Within PBEsol+D3, a neutral P vacancy (site 3 of 4) in Al4P3As in Amm2 (32-atom cell) (remark: doubtful: the k-mesh, or the interpolation on it, may be too coarse) is found to have a calculated maximum gap around the Fermi energy of 0.740 eV.